Calculated properties

* gaseous Ti(NEtMe)2, name: bis(ethylmethylamido)titanium: binary-encounter-Bethe (BEB) theory on G0W0 levels//ωB97X-D3(BJ) (remark: not checked against measurements) total electron-impact ionization cross section Q_ion(50 eV) 27.5 Å², total electron-impact ionization cross section Q_ion(70 eV) 28.9 Å², total electron-impact ionization cross section Q_ion(100 eV) 27.9 Å², total electron-impact ionization cross section Q_ion(200 eV) 22.0 Å², total electron-impact ionization cross section Q_ion(500 eV) 12.9 Å², total electron-impact ionization cross section Q_ion(1000 eV) 7.81 Å²
* gaseous LaCp2, name: bis(cyclopentadienyl)lanthanum: binary-encounter-Bethe (BEB) theory on G0W0 levels//ωB97X-D3(BJ) (remark: not checked against measurements) total electron-impact ionization cross section Q_ion(50 eV) 32.4 Å², total electron-impact ionization cross section Q_ion(70 eV) 33.0 Å², total electron-impact ionization cross section Q_ion(100 eV) 31.3 Å², total electron-impact ionization cross section Q_ion(200 eV) 24.0 Å², total electron-impact ionization cross section Q_ion(500 eV) 13.7 Å², total electron-impact ionization cross section Q_ion(1000 eV) 8.23 Å²
* gaseous MoCp2(NH2)2, name: diamidobis(cyclopentadienyl)molybdenum: binary-encounter-Bethe (BEB) theory on G0W0 levels//ωB97X-D3(BJ) (remark: not checked against measurements) total electron-impact ionization cross section Q_ion(50 eV) 37.1 Å², total electron-impact ionization cross section Q_ion(70 eV) 38.5 Å², total electron-impact ionization cross section Q_ion(100 eV) 37.1 Å², total electron-impact ionization cross section Q_ion(200 eV) 29.0 Å², total electron-impact ionization cross section Q_ion(500 eV) 16.9 Å², total electron-impact ionization cross section Q_ion(1000 eV) 10.2 Å²
* gaseous W(CO)3(PH3), name: tricarbonyl(phosphine)tungsten: binary-encounter-Bethe (BEB) theory on G0W0 levels//ωB97X-D3(BJ) (remark: not checked against measurements) total electron-impact ionization cross section Q_ion(50 eV) 20.4 Å², total electron-impact ionization cross section Q_ion(70 eV) 21.5 Å², total electron-impact ionization cross section Q_ion(100 eV) 21.0 Å², total electron-impact ionization cross section Q_ion(200 eV) 16.8 Å², total electron-impact ionization cross section Q_ion(500 eV) 10.0 Å², total electron-impact ionization cross section Q_ion(1000 eV) 6.10 Å²